Computed values

At the r2SCAN meta-GGA level, Nb_Si in zinc blende GeSi shows a niobium displacement from the lattice site in the 0 charge state of 0.38 Å.